Computed values

Mg2CdZn3Te6 in No. 156 by LDA (remark: doubtful: it includes the strain energy of another functional's geometry) → ΔHf -0.35 eV/atom
TiAu4 in I4/mmm by HSE06 (remark: doubtful: it relaxed to a cell whose proportions differ from the given one's by over 8%) → ΔHf -0.07 eV/atom
Rh5Sn in Cmmm by r²SCAN+SOC → ΔHf -0.15 eV/atom
Ti6Al2C in No. 123 by HSE06 → ΔHf -0.49 eV/atom
TaTi2N3 in No. 155 by PET-OMat-S (machine-learned potential) → ΔHf -1.42 eV/atom
Cu2HgSnSe2Te2 in No. 42 by HSE06 → ΔHf -0.32 eV/atom
BaCu2InS4 in No. 23 by PET-OMat-S (machine-learned potential) → ΔHf -0.77 eV/atom
In4NPAs2 in No. 111 by r2SCAN → ΔHf -0.18 eV/atom
SbAl3As4 in No. 156 by r2SCAN → ΔHf -0.32 eV/atom
LaPd4Zn in No. 65 by SCAN+rVV10 → ΔHf -0.75 eV/atom
Nb3CN2 in No. 189 by r²SCAN+D3(BJ)-ATM → ΔHf -1.04 eV/atom
CsNaNb2O6 in Pm by MACE-MPA-0 (machine-learned potential) → ΔHf -2.52 eV/atom